ZnAlSbTe (#160) by HSE -> theoretical direct gap Eg^dir 2.01 eV, theoretical SOC-corrected band gap 1.77 eV
SrGa2B2O7 (#63) by HSE -> theoretical direct gap Eg^dir 6.12 eV, crystallographic density Dx 4.25 g cm⁻³, E_compound − E_competing phases 2 meV/atom
RbEr2Cu3Se5 (#63) by HSE (remark: 4f levels left out) -> theoretical direct gap Eg^dir 2.24 eV, theoretical SOC-corrected band gap 1.99 eV
K6BeO4 (#186) by HSE -> theoretical direct gap Eg^dir 2.76 eV
SrLaAlO4 (#19) by r²SCAN -> theoretical direct gap Eg^dir 4.99 eV
alpha-AgSbS2 (#15) by r²SCAN+rVV10 -> theoretical direct gap Eg^dir 1.64 eV; vs experiment: band gap = 1.7 eV (miargyrite)
Yb3Al5O12 (Ia-3d) by HSE -> theoretical direct gap Eg^dir 5.06 eV, theoretical SOC-corrected band gap 4.78 eV, crystallographic density Dx 6.64 g cm⁻³, E_compound − E_competing phases -37 meV/atom; vs experiment: density = 6.62 g/cm³ (garnet)
zircon-type CaCrO4 by HSE -> theoretical direct gap Eg^dir 3.68 eV